Calculated properties

A selenium dopant on a chlorine site (Se_{Cl}) (site 1 of 3) in cesium calcium manganese chloride CsCaMnCl6 [C2] (substitution level 1/18) was studied in EV93, where its total spin moment per cell equals 11 μ_B and its max. atomic spin moment ms equals 4.097 μ_B.
Within DFT (r2SCAN), a hafnium dopant on a manganese site (Hf_{Mn}) (next to 4 Co and 4 Mn) in Mn-Co-Al compound Mn2CoAl [F-43m] (substitution level 1/16) is found to have a total spin moment per cell of 61 μ_B and a max. atomic spin moment ms of 3.734 μ_B.